First-principles data

orthorhombic Ra2Pb intermetallic (space group No. 62)
functional: HSE06 hybrid DFT
net spin moment: 0.00 μB/atom

(20-3)-oriented monoclinic calcium silver iodide CaAgI3 surface (space group No. 12)
functional: r2SCAN meta-GGA
specific surface energy: 0.10 J m⁻²

tetragonal iron silicon sulfide (space group No. 111)
functional: r2SCAN meta-GGA
net spin moment: 0.00 μB/atom

rhombohedral BaCd17Pb intermetallic (space group No. 160)
functional: r2SCAN meta-GGA
relative spread of the superconducting gap Δk across the Fermi surface in r2SCAN: 19 %
clean-limit coherence length (r2SCAN): 195 nm
intrinsic London penetration depth calculated with r²SCAN: 68 nm
λep⟨(ħω)²⟩ with the r²SCAN functional: 43 meV²
ω_log (r2SCAN): 5.2 meV
depairing current density Jd of the defect-free crystal: 11 MA/cm²